DFT results

DFT-r2SCAN run on CaLaNiRh (Amm2) finished: states at the Fermi level = 0.26 per eV per atom
DFT-r2SCAN run on CaLa2MgNi (P4/mmm) finished: states at the Fermi level = 1.06 per eV per atom